First-principles data

| Crystal | Case | Theory | Remark | Harmonic wavenumber of the band's lowest mode [cm-1] | Harmonic wavenumber of the band's highest mode [cm-1] |
|---|---|---|---|---|---|
| a-SiO2 (4.1 OH/nm²) | band of the O-H stretch of hydrogen-bonded OH bonded to Si (2 modes per cell) at the reacting site before the step O-H* + O-MoOCl3* → (O)2MoOCl2* + HCl (earlier: MoOCl4 binds at O-H and loses Cl as HCl), in-plane cell area of 1.5 nm² | r2SCAN+rVV10 | such values missed their lab check in r2SCAN+rVV10; one small patch, and a learned potential made the glass | 3607 | 3612 |